formula & system & theory & remark & result \\
\hline
beta-silicon nitride & substitutional magnesium impurity at the silicon site next to a substitutional phosphorus impurity at the silicon site, charge 0, spin 1/2, about C1 symmetry, nucleus: Mg with 4 N at 1.92 to 2.00 Å, part of the defect, 2.0 Å from the atom with the most spin & r2SCAN on HSE06 geometries & the isotropic part lacks core polarization & A$_{iso}$(²⁵Mg) 2.76 MHz; ²⁵Mg axial hyperfine parameter b (A∥ = a + 2b) -0.14 MHz \\
ZrO$_2$:Y (12.5 cat%) in the monoclinic P21/c phase with compensating V_O on 3.12% of sites & in-plane cell vectors of the polar phase's (001) plane scaled by -2% biaxial strain, own orientation of lowest energy, one special quasi-random Zr$_{28}$Y$_4$O$_{62}$ cell & DFT-r2SCAN & not checked against measurements & average clamped static dielectric constant 18.9; static permittivity normal to the film at fixed strain, with its long axis along the film's normal and its twofold axis in the film's plane 16.7; tr(ε$_∞$)/3 4.70; lowest principal low-frequency permittivity at constant strain, electronic plus ionic 16.5; second-largest principal static permittivity at constant strain 19.6; maximum principal static dielectric constant, strain-clamped 20.5 \\
the reaction Ni(PF3)* → Ni* + PF3* on Ni-terminated δ-Ni2Si(100) (axes b < a < c) precovered with 8.6 SiCl per nm² & 1.05 nm² cell & harmonic transition-state theory on r2SCAN+rVV10//rev-vdW-DF2 & the same calculation in rev-vdW-DF2 missed its lab check on clean surfaces' barriers; the layer rearranges into a lower form than its reference; the layer has a lower arrangement that the search missed; the layer rearranges into a higher form than its reference, and a lower one may exist & 300 °C reverse rate constant per site at unit coverages, log10(k/s⁻¹) 4.2 \\
cubic gallium phosphide & missing phosphorus atom next to the hydrogen interstitial, charge +2, atom: P with 4 Ga at 2.30 to 2.41 Å, 3.9 Å from the defect & HSE06 ΔSCF on r2SCAN geometries & such values missed their lab check, which had only other elements; one k-point can split like atoms by about 0.3 eV & ΔBE(P 2p) vs. defect-free bulk 0.75 eV \\
non-crystalline In-Ga oxide of metal composition In:Ga = 1:5 & O atom (bonded to 1 In and 2 Ga; 2.92 Å from the defect) at an O vacancy (charge +2; the missing O was bonded to 1 In and 2 Ga; nearest metals Ga at 2.1 Å, Ga at 2.3 Å, In at 2.4 Å, Ga at 3.1 Å and Ga at 3.2 Å) & HSE06 on r2SCAN geometries & such values missed their lab check; a learned potential made the glass; includes a lasting rearrangement of the glass; the sign means little, as η is near 1 & ¹⁷O quadrupolar coupling constant C_Q 5.71 MHz \\
rock-salt magnesium oxide & substitutional boron impurity at the magnesium site next to a substitutional lithium impurity at the magnesium site, charge +1, spin 1/2, about Cs symmetry, nucleus: O with 5 Mg at 2.01 to 2.06 Å, 3.07 Å from the atom with the most spin, mean of 2 alike & DD-PBE0 on HSE06 geometries & HSE06, which gave the structure, may spread the hole too far & ¹⁷O Fermi contact term -3.26 MHz; axial component of the ¹⁷O hyperfine tensor, (A∥ − A$_{iso}$)/2 -4.07 MHz; ¹⁷O NQCC 0.95 MHz; Voronoi spin population of the atom 0.022 electrons \\
Co diffusion along the Σ7 (21-30)[0001] symmetric tilt grain boundary in hcp Ru & - & RPBE & the same calculation in r2SCAN missed its lab check & energy of substitutional Co relative to the lowest-energy Co configuration there 0.00 eV; E(Co_Ru + V_Ru pair) − E(most stable Co state there) 0.84 eV; interstitial or interstitialcy Co defect energy, with the most stable Co state there as zero 0.56 eV \\
wurtzite aluminum nitride & substitutional lithium impurity at the aluminum site next to a substitutional silicon impurity at the aluminum site, charge -1, atom: N with 1 Si at 1.70 Å, 2 Al at 1.86 to 1.87 Å and 1 Li at 2.10 Å, 1.7 Å from the defect & r2SCAN ΔSCF & such values missed their lab check & ΔBE(N 1s) vs. defect-free bulk -0.72 eV; initial-state component of the nitrogen 1s XPS chemical shift, referenced to the defect-free host -0.75 eV; screening contribution to the N 1s binding-energy shift with respect to the pristine crystal 0.03 eV \\